HSE06+D3(BJ)-ATM run on Ge₂SnN₄ in Cc finished: calculated energy band gap = 2.2 eV